DFT results

r²SCAN on HSE06 geometries predicts that a W-on-Hf substitution next to a Hf vacancy defect in monoclinic hafnia (charge -1, spin 1/2, about C1 symmetry, nucleus: Hf with 7 O at 2.04 to 2.24 Å, 2.22 Å from the atom with the most spin) (remark: this charge is never the stable one) has a net spin on the atom (in its Voronoi cell) of -0.010 electrons.

HSE06 gives vanadium (V, which isn't a vacancy) on Si's site next to interstitial F in 4H-SiC in P63mc (4H polytype, charge -1, spin 1/2, on the hexagonal site of Si, about Cs symmetry, nucleus: F with 2 Si at 1.87 to 1.88 Å and 1 V at 1.89 Å, part of the defect, 1.89 Å from the atom with the most spin) (remark: a mean over unlike nuclei or directions) a net spin on the atom (in its Voronoi cell) of 0.011 electrons and a net p spin on the atom (in its PAW sphere) of -0.004 electrons.